First-principles data

Ga1 Pt2 Si2 (space group No. 194), neutral vacancy on the Ga sublattice (V_Ga), Ga-rich chemical potentials | r2SCAN | formation enthalpy: 2.02 eV
Co1 Hf3 (space group No. 63), (001) slab, nonmagnetic calculation | PBEsol | specific surface energy: 2.06 J/m²
Mn2Si (space group P63/mmc), (11-20) surface | r2SCAN | specific surface energy: 1.59 J/m²
Al1 Cu2 In1 Te4 (space group No. 82), (110) slab | r2SCAN | specific surface energy: 0.38 J/m²
MgNb2B6 (space group P6/mmm) | r2SCAN | compression modulus: 250 GPa
Br48 Er7 Na24 Y1 (space group No. 2) | HSE06 (remark: 4f levels left out) | calculated band gap with SOC: 5.43 eV
SrBiO2Cl (space group Cmcm) | r2SCAN | volume per atom: 20.1 A^3/atom
Ba1 Ga4 O7 (space group No. 15) | r2SCAN | net spin moment: 0.00 Bohr magnetons per atom